First-principles data

r2SCAN+rVV10 and PBEsol+U gives monoclinic BaFe$_{2}$Se$_{3}$ [Pm] an ε$_{s}$ of 20.3. HSE06+SOC predicts that In0.5625Al0.4375As0.3125Sb0.6875/In0.25Al0.75As0.125Sb0.875 on GaSb(001) has an electron barrier from In$_{0.5625}$Al$_{0.4375}$As$_{0.3125}$Sb$_{0.6875}$ into In$_{0.25}$Al$_{0.75}$As$_{0.125}$Sb$_{0.875}$ of 0.442 eV. r2SCAN predicts that tetragonal BaSm$_{2}$FeS$_{5}$ [I4/mcm] has a spin splitting between the valence band edges of 0.66 eV and an opposite-spin conduction band edge above the CBM of 0.31 eV. r2SCAN predicts that SrCa4Zn [P4/mmm] has a net spin moment of 0.00 Bohr magnetons per atom. r2SCAN gives tetragonal WFe$_{14}$Al [P4/mmm] a shear modulus of 60.3 GPa and an E of 162 GPa. r2SCAN gives iridium-193 Mössbauer spectra of tetragonal LaScIr [P4/nmm] a quadrupole splitting ΔE$_{Q}$ of Ir of 5.29 mm/s, an Ir-site V$_{zz}$ of 34.3 ×10²¹ V/m² and an Ir quadrupolar asymmetry parameter η$_{Q}$ of 0.00. r2SCAN gives monoclinic Sr$_{5}$PtAu [P2$_{1}$/m] a Pt-site V$_{zz}$ of 4.90 ×10²¹ V/m², a Pt quadrupolar asymmetry parameter η$_{Q}$ of 0.88, an Au-site V$_{zz}$ of -10.2 ×10²¹ V/m², an Au quadrupolar asymmetry parameter η$_{Q}$ of 0.00, an unsigned quadrupole coupling constant (QCC) of Au of 135 MHz and a highest pure quadrupole resonance frequency of gold of 67.5 MHz. HSE06+SOC gives the junction between In$_{0.4375}$Al$_{0.5}$Ga$_{0.0625}$P and AlP$_{0.375}$As$_{0.625}$, (110) orientation, at the in-plane lattice constant of GaAs an electron barrier from In0.4375Al0.5Ga0.0625P into AlP0.375As0.625 of -0.179 eV. r2SCAN+SOC predicts that Fe3AuAl4 [P4/mmm] has a magnetocrystalline anisotropy constant of -1.00 MJ/m³ and a magneto-crystalline anisotropy energy E$_{MCA}$ of -0.22 meV per magnetic atom. r2SCAN+rVV10 gives the 193Ir Mössbauer spectrum of Sr6RhIr [C2/m] a quadrupole splitting ΔE$_{Q}$ of Ir of 0.43 mm/s, an Ir-site V$_{zz}$ of 2.71 ×10²¹ V/m² and an Ir quadrupolar asymmetry parameter η$_{Q}$ of 0.45. r2SCAN gives monoclinic Rb$_{2}$IrH$_{7}$ [C2/c] an unsigned quadrupole coupling constant (QCC) of Ir of 331 MHz and a highest pure quadrupole resonance frequency of iridium of 168 MHz. r2SCAN gives hexagonal Co$_{3}$N (tricobalt nitride) [P6$_{3}$22] a Co RMS displacement per axis at 298 K of 0.069 angstrom and a N RMS displacement per axis at 298 K of 0.068 angstrom. r2SCAN predicts that hexagonal La$_{3}$Pt$_{2}$In$_{3}$ [P-62m] has a Pt-site V$_{zz}$ of 31.2 ×10²¹ V/m² and a Pt quadrupolar asymmetry parameter η$_{Q}$ of 0.00. r2SCAN predicts that monoclinic ZrGe$_{2}$O$_{6}$ [C2/c] has an electron polaron effective mass of 1.6 m0. r2SCAN gives iridium-193 Mössbauer spectra of orthorhombic Fe$_{3}$IrP$_{2}$ [Pmc2$_{1}$] a quadrupole splitting ΔE$_{Q}$ of Ir of 2.00 mm/s, an Ir-site V$_{zz}$ of 12.8 ×10²¹ V/m² and an Ir quadrupolar asymmetry parameter η$_{Q}$ of 0.25. r2SCAN+SOC gives holes in Bi5Nb3O15 [Pnc2] (remark: The holes are so heavy that they may hop rather than move in bands, which the calculation assumes) a maximum S²σ/τ at 300 K of 6.7 ×10¹⁰ W/(m K² s), a maximum S²σ/τ at 600 K of 8.2 ×10¹⁰ W/(m K² s) and a maximum S²σ/τ at 900 K of 8.6 ×10¹⁰ W/(m K² s).